Q: What does scalar-relativistic r²SCAN give for a pair of neutral K and Ga atoms in vacuum (lowest electronic state found, spin-unrestricted)?
A: The net number of unpaired spins (1.8 Å apart) is 2, the net number of unpaired spins (2 Å apart) is 2, the net number of unpaired spins (2.2 Å apart) is 2, the net number of unpaired spins (2.4 Å apart) is 2, the net number of unpaired spins (2.6 Å apart) is 2 and the net number of unpaired spins (2.8 Å apart) is 2.

Q: What does LDA on r²SCAN+rVV10 geometries give for a polar o-phase (Pca21) HfO2 (100) film with 4 layers of metal ions and vacuum on both sides (polar axis c, in-plane lattice relaxed, with areas as cut, bare) (remark: not checked against measurements)?
A: The energy of the crystal that it was cut from relative to the bulk monoclinic (P21/c) phase is 48.6 meV per cation.

Task: estimate the ωB97M-V//r²SCAN+rVV10 result for CoCp(CO)2 adsorbed on Si(100)-(2×1), with one Cl on each dimer atom (coverage 0.85 per nm², intact) (remark: not checked against measurements).
Answer: adsorption energy (negative if bound) -0.47 eV

Q: What does ωB97M-V//ωB97X-D3(BJ) give for the ionizing collision of an electron with a free FeI2(CO)2 molecule producing FeI(CO)2 + I⁺ + 2e (remark: not checked against measurements; includes a large, rough spin-orbit shift; a ground state's spin is unsure)?
A: The thermochemical threshold energy at 0 K is 12.35 eV.

Task: estimate the LC-ωPBE-D3(BJ)/SMD//B3LYP-D4 result for Si-Cl cleavage by HF(aq) in SiCl(OH)2-Cl (3 further explicit waters, etchant at 1 mol/L, associative path) (remark: this method missed its lab check; the change with temperature is unreliable).
Answer: log10 of the Eyring rate per bond in s⁻¹ (80 °C, 1 mol/L of etchant) 4.5

Task: estimate the transition-state theory on rev-vdW-DF2//r²SCAN+rVV10 result for the reaction O-H* + Hf(NO3)4 → O-Hf(NO3)3* + HNO3 on amorphous TiO2 with 4.1 OH per nm² (1.46 nm² cell, gas at 10 Pa) (remark: not checked against measurements; one patch of a glass that a learned potential made).
Answer: Arrhenius activation energy of desorption of the gaseous product (250 °C) 0.68 eV and log10 of the rate constant of desorption of the gaseous product in s⁻¹ (250 °C) 11.7

Q: What does PBE0-D3(BJ)//ωB97X-D3(BJ) give for the gas-phase dissociation Al(iBu)Cl2 → AlCl2 + iBu (remark: not checked against measurements)?
A: The bond dissociation energy at 0 K is 3.27 eV.

Task: estimate the r2SCAN result for the F-43m SiGe host with carbon incorporated at 3.7% of the germanium lattice positions (8.7×10²⁰ cm⁻³) (ordered alloy, periodic array of neutral dopants, at the undoped r2SCAN lattice) (remark: not checked against measurements).
Answer: mean linear lattice strain if the cell were freed -0.758 %, linear lattice strain per dopant density -8.73 Å³ and calculated change in the band gap from the dopants' lattice strain alone -0.035 eV

Q: What does a collision-limit estimate on r²SCAN-D4//PBE0-D3(BJ) give for the gas-phase reaction Ag(hfac)(C2H4) → Ag(hfac) + C2H4 (hfac: hexafluoroacetylacetonato) (remark: not checked against measurements)?
A: The log10 of an upper bound on the high-pressure rate constant in s⁻¹ (200 °C) is 2.9, the log10 of an upper bound on the high-pressure rate constant in s⁻¹ (300 °C) is 5.5 and the log10 of an upper bound on the high-pressure rate constant in s⁻¹ (400 °C) is 7.4.

Q: What does r2SCAN give for a Ga atom (bonded to 4 O; 3.13 Å from the defect) at an O vacancy (charge 0; the missing O was bonded to 3 Ga; nearest metals Ga at 1.1 Å, Ga at 1.7 Å, Ga at 2.6 Å, Ga at 3.1 Å and Ga at 3.5 Å) in amorphous Ga2O3 (remark: such values missed their lab check; a learned potential made the glass)?
A: The quadrupole coupling C_Q of ⁷¹Ga is -12.8 MHz and the field-gradient asymmetry η is 0.46.

Q: What does LDA give for scandium-doped Hf0.5Zr0.5O2 in the polar Pca2_1 phase, Sc on 12.5% of cation sites with compensating V_O on 3.12% of O sites (stress-free, one quasi-random Hf14Zr14Sc4O62 cell, lowest unconstrained path found for polarization reversal in 32 formula units) (remark: not checked against measurements)?
A: The switching barrier is 16.4 meV per formula unit.

Task: estimate the r²SCAN+rVV10 result for a 5-atom Al cluster on Ta(110) (lowest flat-lying form).
Answer: shortest Al-Al distance within the cluster 2.60 Å, shortest distance to a surface Ta atom 2.66 Å, net Bader charge on the cluster 0.05 e, net Hirshfeld spin moment on the cluster 0.0 μB and adhesion energy against the free cluster frozen in this shape (positive if bound) 12.80 eV